DFT results

| compound | symmetry | theory | result |
|---|---|---|---|
| hexagonal AlLa$_{3}$S$_{7}$Zn | P6$_{3}$, #173 | HSE06 | calculated minimum direct energy gap 3.52 eV; calculated band gap with SOC 3.26 eV |
| rhombohedral F$_{15}$VZr$_{3}$ | R$\bar{3}$c, #167 | r2SCAN+U shifted to the HSE06 gap | long-wavelength refractive index 1.59; electronic dielectric constant 2.54; real part of the complex refractive index at 589 nm 1.61; long-wavelength Δn 0.005; birefringence Δn at 589 nm 0.004; V-number 69 |
| orthorhombic Cl$_{2}$MnOSn | Cmcm, #63 | r2SCAN+U+rVV10 | net magnetization 0.00 μB/atom |
| Rb2SnF8 | C2/m | r2SCAN | energy separation between the two highest valence bands 0.00 eV |
| monoclinic Ag$_{2}$Ba$_{2}$Zn | C2/m, #12 | r2SCAN | worst-axis ρ$_{0λ}$ 42.6 ×10⁻¹⁶ Ω m² |
| tetragonal AgGaTi$_{2}$ | P4/mmm, #123 | r2SCAN | Ga 4p PDOS per atom integrated over occupied states 2.5; band center ε_4p − E$_{F}$ of occupied Ga states -3.34 eV |
| Li2Y2PaSe6 | C2/m | r2SCAN+rVV10 | m$_{e}$* 0.70 m_0 |
| tetragonal Ca$_{2}$PtZn | P4/mmm, #123 | r2SCAN | mean Bader atomic volume of calcium 13.8 Å^3; mean Bader atomic volume of platinum 32.2 Å^3; mean Bader atomic volume of zinc 29.9 Å^3 |
| monoclinic Cu$_{2}$Sn$_{2}$Sr | C2/m, #12 | r2SCAN | mean Bader atomic volume of strontium 19.8 Å^3; mean Bader atomic volume of copper 17.2 Å^3; mean Bader atomic volume of tin 28.7 Å^3 |
| tetragonal Fe$_{2}$V | I4/mmm, #139 | r2SCAN | mean Bader atomic volume of vanadium 10.4 Å^3; mean Bader atomic volume of iron 13.2 Å^3 |
| rhombohedral Pt$_{2}$Y$_{4}$Zn | R$\bar{3}$m, #166 | r2SCAN | volume 23.9 Å³ per atom |
| monoclinic AsCaIO$_{2}$ | P2$_{1}$/m, #11 | r2SCAN | energy separation between the two highest valence bands 0.00 eV |